Calculated properties

gaseous CHCCHCCCHCHO / PBE0-D3(BJ) / static dipole moment: 4.04 D / energy of the highest occupied molecular orbital (HOMO): -7.32 eV / calculated ε_LUMO − ε_HOMO: 4.09 eV / zero-point energy, E_ZPE: 211.8 kJ/mol / standard molar entropy S°_m(298 K): 369 J/(mol K)
isolated system of one neutral nitrogen atom and one neutral titanium atom, lowest electronic state found, positive if the Ti end is positive / scalar-relativistic r²SCAN / dipole moment with the atoms 1.4 Å apart: 2.25 D
isolated system of one neutral zinc atom and one neutral gallium atom, lowest electronic state found, positive if the Ga end is positive / scalar-relativistic r²SCAN / dipole moment with the atoms 1.2 Å apart: 0.01 D / dipole moment with the atoms 1.3 Å apart: -0.09 D / dipole moment with the atoms 1.4 Å apart: -0.21 D / dipole moment with the atoms 1.5 Å apart: -0.14 D / dipole moment with the atoms 1.6 Å apart: -0.24 D / dipole moment with the atoms 1.8 Å apart: -0.37 D
gaseous TeCl(SH) / PBE0-D3(BJ) / dipole moment of the molecule, μ: 1.91 D / HOMO eigenvalue: -6.68 eV / calculated energy difference between the LUMO and the HOMO: 4.28 eV / E_ZPVE: 28.1 kJ/mol / absolute entropy at 298 K (standard state): 321 J/(mol K) / harmonic wavenumber of the strongest infrared band: 360 1/cm
gaseous ZrCl(NH2), name: amidochlorozirconium / ωB97M-V without VV10//ωB97X-D3(BJ) (remark: a ground state's spin is unsure) / permanent dipole moment (PDM): 3.17 D
gaseous InH2(hmds), name: (bis(trimethylsilyl)amido)dihydridoindium / ωB97M-V without VV10//ωB97X-D3(BJ) / permanent dipole moment (PDM): 0.20 D
gaseous ScCl3(NH3), name: amminetrichloroscandium / ωB97M-V without VV10//ωB97X-D3(BJ) / permanent dipole moment (PDM): 5.52 D
gaseous MnF / PBE0-D3(BJ) / dipole moment of the molecule, μ: 2.53 D / HOMO eigenvalue: -5.80 eV / calculated energy difference between the LUMO and the HOMO: 3.56 eV / E_ZPVE: 3.7 kJ/mol / absolute entropy at 298 K (standard state): 242 J/(mol K) / harmonic wavenumber of the strongest infrared band: 618 1/cm
gaseous PtH(SiH3)Cl2(CO) / ωB97X-D3(BJ) (remark: a species has a lower, rearranged form) / electric dipole magnitude: 5.43 D
isolated system of one neutral nitrogen atom and one neutral zinc atom, lowest electronic state found, positive if the Zn end is positive / scalar-relativistic r²SCAN / dipole moment with the atoms 1.5 Å apart: 3.53 D / dipole moment with the atoms 1.6 Å apart: 3.72 D / dipole moment with the atoms 1.8 Å apart: 1.06 D / dipole moment with the atoms 2 Å apart: 1.16 D
an isolated pair of neutral Ni and Ge atoms, lowest electronic state found, positive if the Ge end is positive / scalar-relativistic r²SCAN / dipole moment with the atoms 1.2 Å apart: 0.68 D / dipole moment with the atoms 1.3 Å apart: 0.25 D / dipole moment with the atoms 1.4 Å apart: 0.33 D / dipole moment with the atoms 1.5 Å apart: 0.02 D / dipole moment with the atoms 1.6 Å apart: -0.22 D / dipole moment with the atoms 1.8 Å apart: -0.51 D
gaseous Ga(C14H28NSi3)(Et)2 (C14H28NSi3 has SMILES C[Si](C)(C)[C-]([Si](C)(C)C)[Si](C)(C)c1ccccn1), from the crystal with space group P-1, 2 formula units per primitive cell, hypothetical packing copied from the Al analogue / rev-vdW-DF2 / magnitude of the molecular dipole: 5.00 D / average Ga–N bond length: 2.118 Å / average Ga–C bond length: 2.035 Å
gaseous MoH(BH2O)Cl3 / ωB97X-V / electric dipole magnitude: 3.64 D
isolated system of one neutral beryllium atom and one neutral chromium atom, lowest electronic state found, positive if the Cr end is positive / scalar-relativistic r²SCAN / dipole moment with the atoms 0.3 Å apart: 2.15 D / dipole moment with the atoms 0.35 Å apart: 2.16 D / dipole moment with the atoms 0.4 Å apart: 2.14 D / dipole moment with the atoms 0.45 Å apart: 2.17 D / dipole moment with the atoms 0.5 Å apart: 2.27 D / dipole moment with the atoms 0.6 Å apart: 2.57 D
gaseous YHEt2, name: diethylhydridoyttrium / ωB97M-V without VV10//ωB97X-D3(BJ) / permanent dipole moment (PDM): 3.02 D
gaseous WH5, name: tungsten pentahydride / ωB97M-V without VV10//ωB97X-D3(BJ) / permanent dipole moment (PDM): 1.26 D
gaseous V(NEtMe)3, name: tris(ethylmethylamido)vanadium / ωB97M-V without VV10//ωB97X-D3(BJ) / permanent dipole moment (PDM): 0.86 D
gaseous Mo(OSi(CH3)(OSiH3)2)Cl4 / ωB97X-D3(BJ) / electric dipole magnitude: 4.29 D
gaseous WO(SiH3)Cl3 / ωB97X-D3(BJ) / electric dipole magnitude: 0.80 D
isolated system of one neutral cobalt atom and one neutral hafnium atom, lowest electronic state found, positive if the Hf end is positive / scalar-relativistic r²SCAN / dipole moment with the atoms 1.3 Å apart: 0.59 D / dipole moment with the atoms 1.4 Å apart: 0.75 D / dipole moment with the atoms 1.5 Å apart: 0.98 D / dipole moment with the atoms 1.6 Å apart: 1.23 D / dipole moment with the atoms 1.8 Å apart: 1.62 D / dipole moment with the atoms 2 Å apart: 1.77 D
gaseous WBr4 / PBE0-D3(BJ) / static dipole moment: 0.00 D / energy of the highest occupied molecular orbital (HOMO): -6.43 eV / calculated ε_LUMO − ε_HOMO: 3.37 eV / zero-point energy, E_ZPE: 8.4 kJ/mol / standard molar entropy S°_m(298 K): 412 J/(mol K)
gaseous Te(OH)(OiPr), name: hydroxo(isopropoxo)tellurium / ωB97M-V without VV10//ωB97X-D3(BJ) / permanent dipole moment (PDM): 0.49 D
isolated system of one neutral krypton atom and one neutral tantalum atom, lowest electronic state found, positive if the Ta end is positive / scalar-relativistic r²SCAN / dipole moment with the atoms 2.4 Å apart: -1.95 D / dipole moment with the atoms 2.6 Å apart: -2.63 D / dipole moment with the atoms 2.8 Å apart: -2.31 D / dipole moment with the atoms 3 Å apart: -1.89 D / dipole moment with the atoms 3.25 Å apart: -1.37 D / dipole moment with the atoms 3.5 Å apart: -0.94 D
gaseous SnMe3(SH) / PBE0-D3(BJ) / dipole moment of the molecule, μ: 2.43 D / HOMO eigenvalue: -6.83 eV / calculated energy difference between the LUMO and the HOMO: 6.31 eV / E_ZPVE: 307.0 kJ/mol / absolute entropy at 298 K (standard state): 429 J/(mol K) / harmonic wavenumber of the strongest infrared band: 788 1/cm
gaseous AlMe2(NHEt) / PBE0-D3(BJ) / dipole moment of the molecule, μ: 0.44 D / HOMO eigenvalue: -6.57 eV / calculated energy difference between the LUMO and the HOMO: 6.18 eV / E_ZPVE: 403.8 kJ/mol / absolute entropy at 298 K (standard state): 418 J/(mol K) / harmonic wavenumber of the strongest infrared band: 774 1/cm
gaseous InH2(NiPr2), name: (diisopropylamido)dihydridoindium / ωB97M-V without VV10//ωB97X-D3(BJ) / permanent dipole moment (PDM): 0.57 D
gaseous Hf(NMe2)3(hfac), hfac: hexafluoroacetylacetonato / PBE0-D3(BJ) / dipole moment of the molecule, μ: 0.74 D / HOMO eigenvalue: -5.85 eV / calculated energy difference between the LUMO and the HOMO: 2.89 eV / E_ZPVE: 819.4 kJ/mol / absolute entropy at 298 K (standard state): 764 J/(mol K) / harmonic wavenumber of the strongest infrared band: 1244 1/cm
gaseous P(OEt)3 / PBE0-D3(BJ) / dipole moment of the molecule, μ: 1.52 D / HOMO eigenvalue: -6.83 eV / calculated energy difference between the LUMO and the HOMO: 6.71 eV / E_ZPVE: 562.6 kJ/mol / absolute entropy at 298 K (standard state): 482 J/(mol K) / harmonic wavenumber of the strongest infrared band: 1094 1/cm
gaseous Hf(OtBu)4, name: tetrakis(tert-butoxo)hafnium / ωB97M-V without VV10//ωB97X-D3(BJ) / permanent dipole moment (PDM): 1.27 D
gaseous Ga(vinyl)Cl2 / PBE0-D3(BJ) / dipole moment of the molecule, μ: 3.02 D / HOMO eigenvalue: -8.79 eV / calculated energy difference between the LUMO and the HOMO: 6.89 eV / E_ZPVE: 117.5 kJ/mol / absolute entropy at 298 K (standard state): 362 J/(mol K) / harmonic wavenumber of the strongest infrared band: 436 1/cm
gaseous SiH3(NC4H8), NC4H8: pyrrolidino / PBE0-D3(BJ) / dipole moment of the molecule, μ: 1.23 D / HOMO eigenvalue: -6.40 eV / calculated energy difference between the LUMO and the HOMO: 6.17 eV / E_ZPVE: 378.9 kJ/mol / absolute entropy at 298 K (standard state): 353 J/(mol K) / harmonic wavenumber of the strongest infrared band: 959 1/cm
gaseous MoO(OMe), name: methoxooxomolybdenum / ωB97M-V without VV10//ωB97X-D3(BJ) / permanent dipole moment (PDM): 2.97 D